Measurements on BaTiO3 (Pm-3m) find a band gap of 3.41 eV (thermal gap from high-temperature equilibrium conductivity (above 600 C), conductivity minimum vs PO2).
Task: estimate the DFT (LDA) result for cubic barium metatitanate in Pm-3m, #221.
Answer: computed bandgap energy 1.78 eV

Task: estimate the PBE+U result for NaCr2F7 in C2/c.
Answer: maximum local spin moment 2.900 Bohr magnetons

Task: estimate the rigid-ion Morse (force field) result for Sr2ZrO4 in Pbam (-0.5% biaxial strain in the (010) plane).
Answer: strain energy 0.396 meV atom⁻¹ and average in-plane stress (σ_xx + σ_yy)/2 (tensile > 0) -0.826 GPa

Q: What does DFT-PBE give for Ho2SmLa2Co15 in P4/mmm, #123?
A: The volume per atom is 15.9 A^3/atom.

Q: What does DFT (r2SCAN) give for PbSi2 in P3m1?
A: The E_f is 0.36 eV/atom.

Task: estimate the rVV10 result for Ge2SnMgO4 in P4mm, #99.
Answer: computed direct gap E_g,dir 1.865 eV

Task: estimate the rVV10 result for TiW3O8 in P2/m, #10.
Answer: volume per atom 11.3 A^3/atom

Q: What does DFT-PBEsol give for CrIn2O4 in Fd-3m, #227 (remark: not the ground state; doubtful)?
A: The density of electronic states g(E) within roughly 0.4 eV on either side of the Fermi level is 0.466 states/eV per atom.

Task: estimate the HSE06@PBE result for a sheet of GeBi2S2Te2 (remark: doubtful: the step to a band edge, which was taken from another method's bands, may not hold here).
Answer: IP 5.31 eV

Task: estimate the HSE06@PBE result for NaNbS2 in P6_3/mmc, #194 (-2.25% biaxial (0001) strain at constant perpendicular cell length).
Answer: computed direct gap E_g,dir 1.937 eV

Task: estimate the DFT-PBEsol result for Cs2NaInI6 in P4/mmm, #123 (at 1 gigapascals).
Answer: a 5.903 Å, unit-cell edge length c 11.71 Å, density 4.743 g/cc, nearest-neighbor distance averaged over all atoms 3.091 Å, minimum first-shell distance around In 2.769 Å and longest In–neighbour distance in the first coordination sphere 2.951 Å

Q: What does DFT-PBEsol give for Co2NiSi6 in I4/mmm, #139?
A: The a is 3.764 Å, the unit-cell edge length c is 15.99 Å, the density is 5.058 g/cc and the nearest-neighbor distance averaged over all atoms is 2.293 Å.

Task: estimate the DFT-PBEsol result for Al3InSb2As2 in Pmm2.
Answer: E_f -0.20 eV/atom

Measurements on Fe (Im-3m) find a Young's modulus of 211.4 GPa (293 K, soft). Measurements on Fe (α, bcc, Im-3m) find a shear modulus of 84 GPa.
Task: estimate the DFT-PBEsol result for Fe (elemental iron) in Fm-3m, #225 (remark: doubtful).
Answer: density of electronic states g(E) within roughly 0.2 eV on either side of the Fermi level 1.631 states/eV per atom, Fermi-surface average of v_F 3.748 10⁵ m/s, G_Hill 189.5 GPa, Young's modulus (Voigt–Reuss–Hill average) 474.8 GPa, second-order elastic constant C11 472.1 GPa and second-order elastic constant C12 243.7 GPa

Task: estimate the DFT-PBE result for Hf2GeSi3 in C2 (remark: doubtful: it includes the strain energy of another functional's geometry).
Answer: E_f -0.47 eV/atom

Task: estimate the DFT (LDA) result for In3AlGa2N6 in P31m, #157.
Answer: volume per atom 12.8 A^3/atom